Calculated properties

crystal	symmetry	method	bulk modulus B [GPa]
AuIrTe4	P2/m	r2SCAN+rVV10	44
EuCd<sub>2</sub>Sb<sub>2</sub>	P-3m1, no. 164	r2SCAN+rVV10	46
C<sub>10</sub>H<sub>12</sub>Cu<sub>2</sub>N<sub>10</sub>O<sub>2</sub>	P2<sub>1</sub>/c, no. 14	r2SCAN+rVV10	18
YSc<sub>4</sub>Hf	Amm2, no. 38	r2SCAN meta-GGA	58
ScTi2Zn9	R-3m	r2SCAN meta-GGA	107
Y<sub>2</sub>Ni<sub>2</sub>Pt	Immm, no. 71	r2SCAN meta-GGA	121
C<sub>22</sub>H<sub>22</sub>MnN<sub>8</sub>O<sub>6</sub>S<sub>2</sub>	P-1, no. 2	r2SCAN+rVV10	14
Sc6CuIn2	P-62m	r2SCAN meta-GGA	71
NdRhIn	P-62m	r2SCAN meta-GGA	98
La<sub>2</sub>IrTe	R-3m, no. 166	r2SCAN+rVV10	70
phenanthrene (C<sub>14</sub>H<sub>10</sub>)	-	r2SCAN+rVV10	11
ScW2Mo8	C2/m	r2SCAN meta-GGA	241
Ba2SrZn2Ga2	R-3m	r2SCAN+rVV10	18
Ti<sub>3</sub>IrTe<sub>8</sub>	R-3m, no. 166	r2SCAN+rVV10	30
Sr<sub>3</sub>Cr<sub>2</sub>TiO<sub>9</sub>	C2, no. 5	r2SCAN+U	186
K2Na3P3O10	C2/c	r2SCAN meta-GGA	42
Y5MgS6	C2/m	r2SCAN meta-GGA	95
Mg<sub>7</sub>In	P-6m2, no. 187	r2SCAN meta-GGA	42
Sc<sub>5</sub>RuCu<sub>4</sub>	P4/mmm, no. 123	r2SCAN meta-GGA	104
Li<sub>5</sub>Fe<sub>5</sub>Si<sub>7</sub>O<sub>24</sub>	P1, no. 1	r2SCAN+U	54
Pd4Zn2GaGe	P4/mmm	r2SCAN meta-GGA	156
CaLaMnSnO6	P1	r2SCAN+U	156
Y3Mn2Co7	R-3m	r2SCAN meta-GGA	118
MgNi<sub>2</sub>P<sub>2</sub>	I4/mmm, no. 139	r2SCAN meta-GGA	145